Computed values

## amorphous SiO2 with 4.1 OH/nm², reaction C2F3O2* + H2O → CF3COOH + OH* at a full inhibitor layer of CF3COOH (bound by CF3COOH + OH* → C2O2F3* + H2O; 3.4 per nm²), 1.45 nm² supercell, gas pressure 10 Pa
transition-state theory on r2SCAN+rVV10 results
remark: this method missed its lab check on layers' densities and losses; an unconfirmed saddle; one patch of a glass that a learned potential made; the loss may only thin the layer; the slab has a lower form; with estimated vibrations
log10 of the net rate per site in s⁻¹, ignoring competing reactions (150 °C): 0.0
log10 of the net rate per site in s⁻¹, ignoring competing reactions (250 °C): 0.6
log10 of the net rate per site in s⁻¹, ignoring competing reactions (350 °C): 1.0
log10 of the net rate per site in s⁻¹, ignoring competing reactions (450 °C): 1.4

## clean W(110) surface, reaction ZrCp(NMe2)3 → C11H22N3Zr* + H* (by C-H scission; ZrCp(NMe2)3 = (cyclopentadienyl)tris(dimethylamido)zirconium) at a full inhibitor layer of (dimethylamino)trimethylsilane (bound by SiMe3(NMe2) → SiC5H14N* + ½ H2; 2.0 per nm²), less one molecule per cell,, 1.48 nm² supercell, gas pressure 10 Pa
transition-state theory on optB88-vdW//r2SCAN+rVV10 results
remark: not checked against measurements; an unconfirmed saddle; assumes that the H is carried off; with estimated vibrations
log10 of the net rate per site in s⁻¹, ignoring competing reactions (150 °C): 4.2
log10 of the net rate per site in s⁻¹, ignoring competing reactions (250 °C): 4.1
log10 of the net rate per site in s⁻¹, ignoring competing reactions (350 °C): 4.0

## pristine TiN(100), reaction LaCp3 → La(C5H5)2* + C5H5* (LaCp3 = tris(cyclopentadienyl)lanthanum) at a full inhibitor layer of aniline (bound by aniline → C6H6N* + ½ H2; 4.5 per nm²), less one molecule per cell,, 1.78 nm² supercell, gas pressure 10 Pa
transition-state theory on r2SCAN+rVV10 results
remark: not checked against measurements; from a constrained structure, not a true saddle; its electronic state is in doubt; the final products' energy is unknown; the inhibitors move aside, over an unknown barrier; with estimated vibrations
log10 of the net rate per site in s⁻¹, ignoring competing reactions (150 °C): -50.9
log10 of the net rate per site in s⁻¹, ignoring competing reactions (250 °C): -41.4
log10 of the net rate per site in s⁻¹, ignoring competing reactions (350 °C): -34.9

## amorphous HfO2 with 6.7 OH per nm², reaction C5H7O2* + H2O → Hacac + OH* at a full inhibitor layer of acetylacetone (enol) (bound by Hacac + OH* → C5H7O2* + H2O; 3.3 per nm²), 1.19 nm² cell, gas at 10 Pa
transition-state theory on rev-vdW-DF2//r2SCAN+rVV10 results
remark: r2SCAN+rVV10 missed its lab check on layers' densities and losses; a lower path may exist; one patch of a glass that a learned potential made; the loss may only thin the layer; the saddle may be that of another motion
log10 of the net rate per site in s⁻¹, ignoring competing reactions (150 °C): -13.6
log10 of the net rate per site in s⁻¹, ignoring competing reactions (250 °C): -10.9
log10 of the net rate per site in s⁻¹, ignoring competing reactions (350 °C): -8.9
log10 of the net rate per site in s⁻¹, ignoring competing reactions (450 °C): -7.5

## clean Cu(111) surface, reaction Co(CO)3(NO) → Co(CO)2(NO)* + CO* at a full inhibitor layer of butanethiol (bound by BuSH → C4H9S* + ½ H2; 6.1 per nm²), less one molecule per cell,, 1.48 nm² supercell, gas pressure 10 Pa
transition-state theory on rev-vdW-DF2//r2SCAN+rVV10 results
remark: not checked against measurements; from a constrained structure, not a true saddle; the inhibitors move aside, over an unknown barrier; the product can fall back, so it assumes a further step that takes 1 s; the top may be a constrained point on the way into the layer; with estimated vibrations
log10 of the net rate per site in s⁻¹, ignoring competing reactions (150 °C): -24.1
log10 of the net rate per site in s⁻¹, ignoring competing reactions (250 °C): -21.9
log10 of the net rate per site in s⁻¹, ignoring competing reactions (350 °C): -20.5

## clean Ru(0001) surface, reaction [C2H3O2]* + Ru(acac)2(CO)2 → [C2H3O2]Ru(acac)2(CO)* + CO (Ru(acac)2(CO)2 = bis(acetylacetonato)dicarbonylruthenium) at a full inhibitor layer of acetic acid (bound by AcOH → C2H3O2* + ½ H2; 7.6 per nm²), less one molecule per cell,, 1.57 nm² supercell, gas pressure 10 Pa
transition-state theory on optB88-vdW//r2SCAN+rVV10 results
remark: not checked against measurements; an unconfirmed saddle; the separated products may be too high; the top may be a constrained point on the way into the layer; with estimated vibrations
log10 of the net rate per site in s⁻¹, ignoring competing reactions (150 °C): -24.0
log10 of the net rate per site in s⁻¹, ignoring competing reactions (250 °C): -20.1
log10 of the net rate per site in s⁻¹, ignoring competing reactions (350 °C): -17.4